G0W0@ωB97X-D3(BJ)//ωB97X-D3(BJ) predicts that gaseous SiCl3(OPh) (name: trichloro(phenoxy)silane) has a binding energy of occupied level 1 (counted from the highest, with levels of like energy grouped) of 9.2 eV, a binding energy of occupied level 2 (counted from the highest, with levels of like energy grouped) of 9.6 eV, a binding energy of occupied level 3 (counted from the highest, with levels of like energy grouped) of 11.7 eV, a binding energy of occupied level 4 (counted from the highest, with levels of like energy grouped) of 11.9 eV, a binding energy of occupied level 5 (counted from the highest, with levels of like energy grouped) of 12.2 eV and a binding energy of occupied level 6 (counted from the highest, with levels of like energy grouped) of 12.5 eV.
G0W0@ωB97X-D3(BJ)//ωB97X-D3(BJ) gives gaseous Hf(OMe)4(PH3) (name: tetramethoxo(phosphine)hafnium) (remark: not checked against measurements) a binding energy of occupied level 1 (counted from the highest, with levels of like energy grouped) of 9.6 eV, a binding energy of occupied level 2 (counted from the highest, with levels of like energy grouped) of 9.8 eV, a binding energy of occupied level 3 (counted from the highest, with levels of like energy grouped) of 10.4 eV, a binding energy of occupied level 4 (counted from the highest, with levels of like energy grouped) of 10.8 eV, a binding energy of occupied level 5 (counted from the highest, with levels of like energy grouped) of 11.4 eV and a binding energy of occupied level 6 (counted from the highest, with levels of like energy grouped) of 14.1 eV.